First-principles data

crystal	space group	method	ΔHf [eV atom⁻¹]
MgZn3Cd2S2Se4	Cm	r2SCAN	-0.94